We ran r2SCAN+rVV10 with HSE06 band edges on PaN (111) on a 4H SiC (0001)A substrate (remark: this method failed a lab check: a barrier's change between two metals on one substrate) and found that its electron barrier height is 1.77 eV and its hole barrier height is 1.37 eV.